DFT results

When a 2D slab of WSeTe (strained +2.4% along both in-plane axes) is calculated with HSE06@PBE, the ionization potential is 5.0 eV.